Compound, Space group, Case, Method, Quantum efficiency under 980 nm illumination [%], Efficiency-bandwidth product [GHz]
RbCuSe, P63/mmc, "wavelength: 980, thickness: 1500, diameter: 20, bias: 2, gap: HSE06, bands: hse06", "a photodiode's simulation (drift-diffusion, with HSE06's gap and carriers and r2SCAN+rVV10's spectrum)", 0.00, 0.00